DFT results

We ran r2SCAN on orthorhombic CFe$_{4}$Ge$_{2}$Mn$_{2}$ (Fmmm) and found that its magnetic moment per atom is 0.00 Bohr magnetons per atom.
We ran r2SCAN+U on orthorhombic CoF$_{6}$Fr$_{2}$Tl (Immm) and found that its magnetic moment per atom is 0.00 Bohr magnetons per atom.
When monoclinic Ce$_{2}$Na$_{3}$Se$_{6}$Tl (C2/m) is calculated with r2SCAN+rVV10, the magnetic moment per atom is 0.00 Bohr magnetons per atom.
We ran r2SCAN on tetragonal Ce$_{2}$CuLiO$_{2}$Te$_{2}$ (P$\bar{4}$m2) and found that its magnetic moment per atom is 0.00 Bohr magnetons per atom.
When tetragonal PPt$_{5}$Ti (P4/mmm) is calculated with r2SCAN, the magnetic moment per atom is 0.00 Bohr magnetons per atom.
We ran r2SCAN on orthorhombic AlFeHf (Imma) and found that its magnetic moment per atom is 0.47 Bohr magnetons per atom.
When double perovskite CaMnO$_{6}$Ti$_{2}$ (P4$_{2}$mc) is calculated with r2SCAN+U, the magnetic moment per atom is 0.00 Bohr magnetons per atom.
When orthorhombic Rh$_{5}$VZr$_{6}$ (Immm) is calculated with r2SCAN, the magnetic moment per atom is 0.20 Bohr magnetons per atom.
We ran r2SCAN+rVV10 on monoclinic Mn$_{2}$NpSe$_{4}$Tl$_{2}$ (C2/m) and found that its magnetic moment per atom is 0.00 Bohr magnetons per atom.
We ran r2SCAN+U+rVV10 on monoclinic Cl$_{8}$CsK$_{2}$Mn (P2/m) and found that its magnetic moment per atom is 0.00 Bohr magnetons per atom.
We ran r2SCAN+rVV10 on orthorhombic Rb$_{2}$S$_{4}$TiV (Fddd) and found that its magnetic moment per atom is 0.38 Bohr magnetons per atom.
When orthorhombic BaCrCu$_{2}$S$_{4}$ (I222) is calculated with r2SCAN, the magnetic moment per atom is 0.00 Bohr magnetons per atom.
We ran r2SCAN on monoclinic La$_{3}$N$_{6}$Pa$_{2}$U (C2/m) and found that its magnetic moment per atom is 0.00 Bohr magnetons per atom.
When Ti8Mo2Fe (C2/m) is calculated with r2SCAN, the magnetic moment per atom is 0.30 Bohr magnetons per atom.
When monoclinic K$_{2}$Mo$_{2}$O$_{5}$(C$_{2}$O$_{4}$)$_{2}$·2H$_{2}$O (P2$_{1}$/c) is calculated with r2SCAN+U+rVV10, the magnetic moment per atom is 0.00 Bohr magnetons per atom.
We ran r2SCAN on Co5PdS8 (F-43m) and found that its magnetic moment per atom is 0.07 Bohr magnetons per atom.
We ran r2SCAN+U on monoclinic Ca$_{4}$F$_{10}$V (C2/m) and found that its magnetic moment per atom is 0.00 Bohr magnetons per atom.
When cubic AlCoFeRu (F$\bar{4}$3m) is calculated with r2SCAN, the magnetic moment per atom is 1.18 Bohr magnetons per atom.
When orthorhombic Gd$_{7}$LuO$_{12}$ (I2$_{1}$2$_{1}$2$_{1}$) is calculated with r2SCAN, the magnetic moment per atom is 0.35 Bohr magnetons per atom.
We ran r2SCAN on monoclinic Bi$_{2}$CuO$_{6}$Rh (P2$_{1}$/c) and found that its magnetic moment per atom is 0.00 Bohr magnetons per atom.
When monoclinic Ba$_{3}$Rb$_{2}$S$_{6}$U (C2/m) is calculated with r2SCAN+rVV10, the magnetic moment per atom is 0.00 Bohr magnetons per atom.
We ran r2SCAN on BaLaZnAmO5 (Fmmm) and found that its magnetic moment per atom is 0.67 Bohr magnetons per atom.
We ran r2SCAN+U on Ca3Ge3V2O12 (P-1) and found that its magnetic moment per atom is 0.00 Bohr magnetons per atom.
When monoclinic Cl$_{6}$CuRe (C2/m) is calculated with r2SCAN+rVV10, the magnetic moment per atom is 0.25 Bohr magnetons per atom.
We ran r2SCAN on monoclinic CoNaNbSe$_{3}$ (P2$_{1}$/m) and found that its magnetic moment per atom is 0.00 Bohr magnetons per atom.
When hexagonal CuFe$_{3}$Zr$_{2}$ (P6$_{3}$/mmc) is calculated with r2SCAN, the magnetic moment per atom is 0.00 Bohr magnetons per atom.
We ran r2SCAN on cubic ordered Zr$_{0.5}$Ti$_{0.5}$Fe$_{2}$ (F$\bar{4}$3m) and found that its magnetic moment per atom is 1.15 Bohr magnetons per atom.
When Ti2Ni3Zn2 (R-3m) is calculated with r2SCAN, the magnetic moment per atom is 0.10 Bohr magnetons per atom.
When tetragonal InMn$_{7}$N$_{2}$ (P4/mmm) is calculated with r2SCAN, the magnetic moment per atom is 0.26 Bohr magnetons per atom.
We ran r2SCAN on triclinic Fe$_{4}$Ni$_{5}$Rh$_{2}$ (P$\bar{1}$) and found that its magnetic moment per atom is 1.55 Bohr magnetons per atom.
We ran r2SCAN+U on monoclinic Cr$_{2}$Eu$_{2}$O$_{7}$ (C2/m) and found that its magnetic moment per atom is 1.45 Bohr magnetons per atom.
When rhombohedral F$_{6}$NaRb$_{2}$V (R$\bar{3}$m) is calculated with r2SCAN+U, the magnetic moment per atom is 0.20 Bohr magnetons per atom.